{"compound": "parallel-stacked bilayer MoS2 along the AbA BcB → AbA CaC sliding path", "system": "ε_biaxial = -2%, registry given bottom first, anions in caps", "method": "r2SCAN+rVV10", "remark": "not checked against measurements", "energy of a shear domain wall (Frenkel-Kontorova model) [eV/nm]": 0.947, "energy of a tensile domain wall (Frenkel-Kontorova model) [eV/nm]": 1.538, "width of a tensile domain wall (Frenkel-Kontorova model) [nm]": 7.27}
{"compound": "a parallel bilayer of MoSe2 sliding from AbA BcB to AbA CaC stacking", "system": "under a vertical pressure of 4 GPa, sites lettered from the bottom, anions in capitals", "method": "rev-vdW-DF2", "remark": "not checked against measurements; sensitive to the choice of valence shells", "energy of a shear domain wall (Frenkel-Kontorova model) [eV/nm]": 1.445, "energy of a tensile domain wall (Frenkel-Kontorova model) [eV/nm]": 2.309, "width of a tensile domain wall (Frenkel-Kontorova model) [nm]": 3.75}
{"compound": "α-In2Se3 bilayer with outward-facing fourfold-coordinated sides along the AbBcA BaCcB → AbBcA CbAaC sliding path", "system": "ε_biaxial = -2%, registry given bottom first, anions in caps", "method": "r2SCAN+rVV10", "remark": "not checked against measurements; a layer's own planes slip at some shifts, so it may keep its form only by symmetry", "energy of a shear domain wall (Frenkel-Kontorova model) [eV/nm]": 0.675, "energy of a tensile domain wall (Frenkel-Kontorova model) [eV/nm]": 1.268, "width of a tensile domain wall (Frenkel-Kontorova model) [nm]": 7.03}